RbCeAuSe3 (Cmcm)
functional: r2SCAN+rVV10
energy offset between the first and second valence bands: 0.10 eV

hexagonal Sr2Pd6P3 (P-62m)
functional: r2SCAN
volume: 18.2 A^3/atom

monoclinic C18H14N2 (C2/c)
functional: r2SCAN+rVV10
EFG V_zz (N): -8.91 ×10²¹ V/m²
EFG asymmetry (N): 0.18
magnitude of C_Q(N): 4.40 MHz
frequency of the uppermost N NQR line: 3.51 MHz

tetragonal HfV4Mo5 (P4/mmm)
functional: r2SCAN
V–Mo nearest-neighbor distance: 2.63 angstrom
Hf–Mo nearest-neighbor distance: 2.86 angstrom

orthorhombic Zr2AlGe3 (Amm2)
functional: r2SCAN
volume: 18.1 A^3/atom

trigonal LiTi3S6 (P-3m1)
functional: r2SCAN+rVV10
CIE 1976 lightness: 68
color coordinate a*: 2
b*: 13
C*: 13

rhombohedral Bi2MgSe4 (R-3m)
functional: r2SCAN+rVV10
volume: 26.7 A^3/atom

WPt12Zn3 (P4/mmm)
functional: r2SCAN
electron occupation of the 5d subshell per tungsten atom: 4.8
W 5d-band center vs. E_F (occupied states): -4.16 eV
electron occupation of the 5d subshell per platinum atom: 9.0
Pt 5d-band center vs. E_F (occupied states): -3.57 eV
electron occupation of the 3d subshell per zinc atom: 10
Zn 3d-band center vs. E_F (occupied states): -7.11 eV